{"compound": "monoclinic ordered Cs2SiAs0.5P1.5", "space_group": "Cm", "method": "r2SCANh", "ΔE_mix vs. Ibam Cs2SiP2 and Ibam Cs2SiAs2 [meV/atom]": 0.976}